diffusion of oxygen along a Σ7 (321)[$\bar{1}$11] symmetrical tilt grain boundary in face-centered cubic copper by GGA-PBEsol (remark: the same calculation in r2SCAN missed its lab check) -> activation energy including any defect formation (along [-111]) 0.63 eV, activation energy including any defect formation (along [1-45]) 0.63 eV, activation energy in the easiest direction minus the bulk's 0.06 eV, activation energy in the easiest direction minus the bulk's, plus the segregation energy -0.90 eV
lattice diffusion of F in Rh by r²SCAN (remark: this method missed its lab check) -> activation energy including any defect formation 2.46 eV